[r2SCAN-D4/SMD//B3LYP-D4] the aqueous cleavage of the B-N bond of B(NH2)(OH)-NHB(NH2)2 (a cluster model of boron nitride) by HF, 3 further explicit waters, etchant at 1 mol/L, associative path (remark: this method missed its lab check): free energy of the pre-reaction complex with respect to the isolated reactants at 25 °C = 5.6 kJ/mol, ΔG_TS1 relative to the sum of the isolated reactants (B–F bond making, T = 25 °C) = 28.5 kJ/mol, ΔG(INT1, adduct) at 25 °C relative to separated reactants = -18.0 kJ/mol, relative Gibbs energy of the adduct INT2 (25 °C, separated reactants as zero) = 1.9 kJ/mol, Int3 adduct free energy vs. free reactants (25 °C) = -1.3 kJ/mol, ΔG(TS4) vs. separated reactants (B–N cleavage, 25 °C) = 18.0 kJ/mol
[LC-ωPBE-D3(BJ)/SMD//B3LYP-D4] low-k organosilicate cluster model Si(CH₃)₂O(SiH₂O) (ring), Si-O bond of Si(CH₃)₂-O, aqueous cleavage by HF, 3 additional explicit H₂O, etchant at 1 mol L⁻¹, associative reaction path (remark: this method missed its lab check): free energy of the pre-reaction complex with respect to the isolated reactants at 25 °C = 25.1 kJ/mol, relative Gibbs energy of the post-reaction complex (25 °C, separated reactants as zero) = -87.4 kJ/mol
[LC-ωPBE-D3(BJ)/SMD//B3LYP-D4] aqueous cleavage of the Si-C bond of SiF₃-CH₂Cl (a cluster model of a low-k film, as made or after a plasma) by HF, 3 additional explicit H₂O, etchant at 1 mol L⁻¹, associative reaction path (remark: this method missed its lab check): free energy of the pre-reaction complex with respect to the isolated reactants at 25 °C = 29.0 kJ/mol, Gibbs energy of the first transition state relative to the separated reactants (Si-F forms, Si-O forms and H transfer, 25 °C) = 61.8 kJ/mol, ΔGIM relative to the sum of the isolated reactants (adduct intermediate, T = 25 °C) = 28.1 kJ/mol, Gibbs free energy of TS2 (Si–C bond cleavage with H transfer) relative to the separated reactants at 25 °C = 133.5 kJ/mol, relative Gibbs energy of the post-reaction complex (25 °C, separated reactants as zero) = -87.5 kJ/mol
[r2SCAN-D4/SMD//B3LYP-D4] cleavage of the Si-O bond at Si(CH₃)₂-O by the OH⁻ anion in water, low-κ organosilicate ring model Si(CH₃)₂O(SiH₂O), 3 additional explicit water molecules, 1 M etchant, direct pathway without adduct formation (remark: this method missed its lab check): free energy of the pre-reaction complex with respect to the isolated reactants at 25 °C = 32.4 kJ/mol, Gibbs free energy of the TS relative to separated reactants, Si-O formation with Si-O cleavage and H transfer, at 25 °C = 35.6 kJ/mol, relative Gibbs energy of the post-reaction complex (25 °C, separated reactants as zero) = -106.2 kJ/mol
[LC-ωPBE-D3(BJ)/SMD//B3LYP-D4] aqueous Y-O scission with HF₂⁻ as the etching species (Y(OH)₂(H₂O)-OY(OH)₂(H₂O) cluster for Y₂O₃), with 3 extra explicit water molecules and 1 M etchant, route where the new group first attaches to the metal (remark: this method missed its lab check; includes the metal's uptake of water; the metal may hold too few waters; forms with a further bridge, which can be much lower, were left out): free energy of the pre-reaction complex with respect to the isolated reactants at 25 °C = -68.5 kJ/mol, ΔG_TS1 relative to the sum of the isolated reactants (Y–F bond making, T = 25 °C) = -55.2 kJ/mol, G_rel of the 1st intermediate (intact bond, new metal-bound group other than H2O, T = 25 °C, referenced to separated reactants) = -109.5 kJ/mol, Gibbs free energy change ΔG on going from the separated reactants to the second TS (Y–F bond formation) at 25 °C = -83.8 kJ/mol, ΔG(TS3, Y–O cleavage) vs. separated reactants at 25 °C = -92.5 kJ/mol
[PBE0-D3(BJ)/SMD//B3LYP-D4] Si-O bond breaking by H2O in the water-solvated Si(OH)₃-OSi(OH)₃ cluster model of SiO₂, +6 explicit H2O, pure H2O, associative (remark: this method missed its lab check): free energy of the pre-reaction complex with respect to the isolated reactants at 25 °C = -20.7 kJ/mol, ΔG(INT1, adduct) at 25 °C relative to separated reactants = 37.8 kJ/mol, relative Gibbs energy of the adduct INT2 (25 °C, separated reactants as zero) = 59.6 kJ/mol, Int3 adduct free energy vs. free reactants (25 °C) = 58.0 kJ/mol, relative Gibbs energy of the post-reaction complex (25 °C, separated reactants as zero) = 2.0 kJ/mol
[r2SCAN-D4/SMD//B3LYP-D4] Si–Si bond-breaking reaction between HF and the silicon model molecule SiH₃-SiH₃ in H2O solution, no added explicit waters, c(etchant) = 1 mol dm⁻³, adduct-free direct pathway (remark: this method missed its lab check): free energy of the pre-reaction complex with respect to the isolated reactants at 25 °C = 17.2 kJ/mol, relative free energy of the transition state with respect to the separated reactants, Si-F forms, Si-Si breaks and H transfers, 25 °C = 171.3 kJ/mol, relative Gibbs energy of the post-reaction complex (25 °C, separated reactants as zero) = -85.2 kJ/mol
[PBE0-D3(BJ)/SMD//B3LYP-D4] Si–Si bond cleavage in the silicon cluster model SiH₃-SiH₃ by OH⁻ in aqueous solution, cluster-continuum, 1 added explicit waters, etchant at 1 M, addition–elimination via an adduct (remark: this method missed its lab check; with so few waters the separated reactants lie too high, so the etchant seems too reactive): free energy of the pre-reaction complex with respect to the isolated reactants at 25 °C = 27.2 kJ/mol, ΔG_TS1 relative to the sum of the isolated reactants (Si–O bond making, T = 25 °C) = 37.8 kJ/mol, ΔG(INT1, adduct) at 25 °C relative to separated reactants = 11.3 kJ/mol, free energy of the second transition state (Si–Si bond breaking) with respect to the isolated reactants at 25 °C = 21.9 kJ/mol, Gibbs free energy change at 25 °C from the separated reactants to the second intermediate, with the bond broken and a new group bonded to the central atom = -1.4 kJ/mol, Gibbs free energy of TS3 (H transfer) relative to the separated reactants at 25 °C = -1.6 kJ/mol